When an O atom (bonded to 2 In and 1 Ga at 1.79 to 2.13 Å) in non-crystalline In-Ga oxide of metal composition In:Ga = 3:1 (defect-free, quenched sample 5) is calculated with r2SCAN (remark: such values missed their lab check; a learned potential made the glass), the electric quadrupole coupling constant C_Q of the O-17 nucleus is 5.56 MHz and the ηQ is 0.66. When an O atom (bonded to 3 In and 1 Zn; 3.35 Å from the defect) at interstitial H (charge +1; as a hydroxyl; nearest metals Zn at 2.4 Å, In at 2.6 Å, In at 2.8 Å, In at 2.9 Å and In at 3.0 Å) in non-crystalline In-Zn oxide of metal composition In:Zn = 2:1 is calculated with r2SCAN (remark: such values missed their lab check; a learned potential made the glass; the structure isn't a minimum in HSE06), the electric quadrupole coupling constant C_Q of the O-17 nucleus is 3.42 MHz and the ηQ is 0.51. When an O atom (bonded to 4 Zn at 1.99 to 2.20 Å) in non-crystalline In-Zn oxide of metal composition In:Zn = 1:5 (defect-free, quenched sample 5) is calculated with r2SCAN (remark: such values missed their lab check; a learned potential made the glass), the electric quadrupole coupling constant C_Q of the O-17 nucleus is 2.63 MHz and the ηQ is 0.26. When an O atom (bonded to 3 In at 2.09 to 2.17 Å) in amorphous In2O3 (defect-free, quenched sample 5) is calculated with r2SCAN (remark: such values missed their lab check; a learned potential made the glass), the electric quadrupole coupling constant C_Q of the O-17 nucleus is 4.01 MHz and the ηQ is 0.53. We ran HSE06 on r2SCAN geometries on an O atom (bonded to 4 Zn; 3.24 Å from the defect) at an O vacancy holding two H (charge 0; as two H on metals; the missing O was bonded to 4 Zn; nearest metals Zn at 2.0 Å, Zn at 2.1 Å, Zn at 2.4 Å, Zn at 2.8 Å and Zn at 2.9 Å) in non-crystalline Ga-Zn oxide of metal composition Ga:Zn = 1:5 (remark: such values missed their lab check; a learned potential made the glass; includes a lasting rearrangement of the glass) and found that its electric quadrupole coupling constant C_Q of the O-17 nucleus is 2.81 MHz. We ran LAK on r2SCAN geometries on an O atom (bonded to 3 Ga; to 1 In and 3 Ga without the defect; 2.37 Å from the defect) at an O vacancy holding two H (charge +2; as one H on metal and a hydroxyl; the missing O was bonded to 3 Ga; nearest metals Ga at 2.0 Å, Ga at 2.1 Å, Ga at 2.3 Å, Ga at 2.8 Å and Ga at 3.1 Å) in non-crystalline In-Ga oxide of metal composition In:Ga = 1:2 (remark: such values missed their lab check; a learned potential made the glass) and found that its electric quadrupole coupling constant C_Q of the O-17 nucleus is 4.69 MHz. When an O atom (bonded to 2 In and 2 Ga at 1.89 to 2.40 Å) in In-Ga-Zn oxide (amorphous, 2:3:1 metal atomic ratio) (defect-free, quenched sample 6) is calculated with HSE06 on r2SCAN geometries (remark: such values missed their lab check; a learned potential made the glass), the electric quadrupole coupling constant C_Q of the O-17 nucleus is 4.33 MHz. When an O atom (bonded to 1 In and 2 Ga; 3.64 Å from the defect) at an O vacancy (charge +2; the missing O was bonded to 4 In; nearest metals In at 2.1 Å, In at 2.2 Å, In at 2.2 Å, In at 2.2 Å and Ga at 3.4 Å) in non-crystalline In-Ga oxide of metal composition In:Ga = 1:1 is calculated with HSE06 on r2SCAN geometries (remark: such values missed their lab check; a learned potential made the glass), the electric quadrupole coupling constant C_Q of the O-17 nucleus is 3.91 MHz. When an O atom (neighbours Ga at 1.87 Å (which has 4 O), Ga at 1.89 Å (4 O), Ga at 1.91 Å (3 O); 2.98 Å from the defect) at an O vacancy (charge 0; the missing O was bonded to 1 Ga and 2 Zn; nearest metals Ga at 1.4 Å, Zn at 1.5 Å, Zn at 1.8 Å, Ga at 3.3 Å and Ga at 3.4 Å) in amorphous Ga-Zn oxide (Ga:Zn = 1:1) is calculated with LAK on r2SCAN geometries (remark: such values missed their lab check; a learned potential made the glass), the electric quadrupole coupling constant C_Q of the O-17 nucleus is 5.20 MHz and the ηQ is 0.13. When an O atom (bonded to 4 In at 2.07 to 2.22 Å) in non-crystalline In-Zn oxide of metal composition In:Zn = 5:1 (defect-free, quenched sample 7) is calculated with HSE06 on r2SCAN geometries (remark: such values missed their lab check; a learned potential made the glass; the sign means little, as η is near 1), the electric quadrupole coupling constant C_Q of the O-17 nucleus is -2.59 MHz. We ran r2SCAN on an O atom (bonded to 1 Ga and 2 Zn; 3.09 Å from the defect) at an O vacancy holding one H (charge -1; as H on metal; the missing O was bonded to 3 In and 1 Ga; nearest metals In at 2.2 Å, In at 2.6 Å, Ga at 2.7 Å, In at 2.8 Å and In at 3.3 Å) in In-Ga-Zn oxide (amorphous, 5:1:6 metal atomic ratio) (remark: such values missed their lab check; a learned potential made the glass; it may ionize in a larger cell; metals trap two of the electrons, and in HSE06 such forms are almost never as stable as charge +1) and found that its electric quadrupole coupling constant C_Q of the O-17 nucleus is 5.90 MHz and its ηQ is 0.14. We ran LAK on r2SCAN geometries on an O atom (bonded to 2 In, 1 Ga and 1 Zn; 2.69 Å from the defect) at an O vacancy (charge +2; the missing O was bonded to 2 In, 1 Ga and 1 Zn; nearest metals Zn at 2.0 Å, Ga at 2.5 Å, In at 2.6 Å, In at 2.7 Å and Ga at 2.8 Å) in In-Ga-Zn oxide (amorphous, 2:1:2 metal atomic ratio) (remark: such values missed their lab check; a learned potential made the glass) and found that its electric quadrupole coupling constant C_Q of the O-17 nucleus is -2.84 MHz. We ran HSE06 on r2SCAN geometries on an O atom (bonded to 2 Ga and 1 Zn; 2.81 Å from the defect) at an O vacancy with one H 3.0 Å away (charge -1; as H on metal; the missing O was bonded to 2 Ga and 2 Zn; the metals nearest to the vacant site are Ga at 1.1 Å, Ga at 1.7 Å, Zn at 2.5 Å, Ga at 3.2 Å and Zn at 3.4 Å) in non-crystalline Ga-Zn oxide of metal composition Ga:Zn = 2:1 (remark: such values missed their lab check; a learned potential made the glass; metals trap two of the electrons; includes a lasting rearrangement of the glass) and found that its electric quadrupole coupling constant C_Q of the O-17 nucleus is 5.34 MHz. We ran r2SCAN on an O atom (bonded to 1 In and 2 Ga; 3.68 Å from the defect) at an O vacancy with one H 2.1 Å away (charge -1; as H on metal; the missing O was bonded to 1 Ga and 3 Zn; the metals nearest to the vacant site are Ga at 1.7 Å, Zn at 1.8 Å, Zn at 2.0 Å, Zn at 2.6 Å and Zn at 2.7 Å) in amorphous InGaZnO4 (cooled at 270 K/ps) (remark: such values missed their lab check; a learned potential made the glass; it may ionize in a larger cell; metals trap two of the electrons, and in HSE06 such forms are almost never as stable as charge +1; includes a lasting rearrangement of the glass) and found that its electric quadrupole coupling constant C_Q of the O-17 nucleus is 4.38 MHz and its ηQ is 0.35. We ran HSE06 on r2SCAN geometries on an O atom (neighbours Ga at 1.85 Å (which has 4 O), Zn at 1.92 Å (4 O), In at 2.06 Å (4 O); 3.03 Å from the defect) at an O vacancy (charge 0; the missing O was bonded to 1 In, 1 Ga and 1 Zn; nearest metals Ga at 1.7 Å, Zn at 1.7 Å, In at 2.9 Å, Ga at 3.1 Å and Ga at 3.2 Å) in In-Ga-Zn oxide (amorphous, 1:2:1 metal atomic ratio) (remark: such values missed their lab check; a learned potential made the glass; includes a lasting rearrangement of the glass) and found that its electric quadrupole coupling constant C_Q of the O-17 nucleus is 6.08 MHz and its ηQ is 0.63. We ran r2SCAN on an O atom (bonded to 1 In, 1 Ga and 2 Zn; 2.77 Å from the defect) at an O vacancy with one H 2.6 Å away (charge -1; as H on metal; the missing O was bonded to 3 In and 1 Zn; the metals nearest to the vacant site are Ga at 1.7 Å, In at 1.7 Å, In at 2.5 Å, In at 2.9 Å and Zn at 3.2 Å) in In-Ga-Zn oxide (amorphous, 4:1:1 metal atomic ratio) (remark: such values missed their lab check; a learned potential made the glass; metals trap two of the electrons, and in HSE06 such forms are almost never as stable as charge +1) and found that its electric quadrupole coupling constant C_Q of the O-17 nucleus is -2.37 MHz and its ηQ is 0.50. When an O atom (bonded to 3 Ga at 1.82 to 2.00 Å) (the 3rd highest in coupling of 3 such) in non-crystalline Ga2O3 (defect-free, quenched sample 8) is calculated with HSE06 on r2SCAN geometries (remark: such values missed their lab check; a learned potential made the glass), the electric quadrupole coupling constant C_Q of the O-17 nucleus is 4.80 MHz. We ran r2SCAN on an O atom (bonded to 1 In and 2 Zn at 1.88 to 2.06 Å) in In-Ga-Zn oxide (amorphous, 2:1:3 metal atomic ratio) (defect-free, quenched sample 3) (remark: such values missed their lab check; a learned potential made the glass) and found that its electric quadrupole coupling constant C_Q of the O-17 nucleus is 5.20 MHz and its ηQ is 0.69. We ran HSE06 on r2SCAN geometries on an O atom (bonded to 1 Ga and 2 Zn; 3.23 Å from the defect) at an O vacancy holding one H (charge -1; as H on metal; the missing O was bonded to 1 Ga and 2 Zn; nearest metals Zn at 1.6 Å, Ga at 1.7 Å, Zn at 2.1 Å, Zn at 3.2 Å and Ga at 3.3 Å) in In-Ga-Zn oxide (amorphous, 1:1:2 metal atomic ratio) (remark: such values missed their lab check; a learned potential made the glass; it may ionize in a larger cell; metals trap two of the electrons, and in HSE06 such forms are almost never as stable as charge +1) and found that its electric quadrupole coupling constant C_Q of the O-17 nucleus is 4.92 MHz. We ran HSE06 on r2SCAN geometries on an O atom (bonded to 1 In and 3 Zn; 2.69 Å from the defect) at an O vacancy with one H 2.0 Å away (charge -1; as H on metal; the missing O was bonded to 3 In and 1 Zn; the metals nearest to the vacant site are Zn at 1.5 Å, In at 2.0 Å, In at 2.3 Å, In at 2.8 Å and In at 3.0 Å) in non-crystalline In-Zn oxide of metal composition In:Zn = 1:1 (remark: such values missed their lab check; a learned potential made the glass; it may ionize in a larger cell; metals trap two of the electrons, and in HSE06 such forms are almost never as stable as charge +1) and found that its electric quadrupole coupling constant C_Q of the O-17 nucleus is -0.92 MHz. We ran HSE06 on r2SCAN geometries on an O atom (bonded to 1 In, 1 Ga and 2 Zn; 2.95 Å from the defect) at an O vacancy holding one H (charge +1; as H on metal; the missing O was bonded to 1 In, 1 Ga and 2 Zn; nearest metals Ga at 1.8 Å, Zn at 2.0 Å, In at 2.5 Å, Zn at 2.6 Å and Ga at 3.2 Å) in amorphous In-Ga-Zn oxide (In:Ga:Zn = 1:1:4) (remark: such values missed their lab check; a learned potential made the glass) and found that its electric quadrupole coupling constant C_Q of the O-17 nucleus is -2.63 MHz. We ran r2SCAN on an O atom (bonded to 3 In and 1 Zn; 2.50 Å from the defect) at an O vacancy holding one H (charge +1; as H on metal; the missing O was bonded to 4 In; nearest metals In at 2.0 Å, In at 2.2 Å, In at 2.2 Å, In at 2.3 Å and Ga at 3.3 Å) in In-Ga-Zn oxide (amorphous, 3:2:1 metal atomic ratio) (remark: such values missed their lab check; a learned potential made the glass) and found that its electric quadrupole coupling constant C_Q of the O-17 nucleus is 4.07 MHz and its ηQ is 0.65. When an O atom (bonded to 1 In, 1 Ga and 1 Zn at 1.91 to 2.16 Å) in In-Ga-Zn oxide (amorphous, 2:1:1 metal atomic ratio) (defect-free, quenched sample 8) is calculated with HSE06 on r2SCAN geometries (remark: such values missed their lab check; a learned potential made the glass), the electric quadrupole coupling constant C_Q of the O-17 nucleus is 5.22 MHz. When an O atom (bonded to 2 Ga and 1 Zn; 3.59 Å from the defect) at an O vacancy (charge 0; the missing O was bonded to 2 Ga and 2 Zn; nearest metals Ga at 1.5 Å, Zn at 1.5 Å, Ga at 1.9 Å, Zn at 2.9 Å and Ga at 3.5 Å) in amorphous Ga-Zn oxide (Ga:Zn = 1:2) is calculated with HSE06 on r2SCAN geometries (remark: such values missed their lab check; a learned potential made the glass), the electric quadrupole coupling constant C_Q of the O-17 nucleus is -3.85 MHz.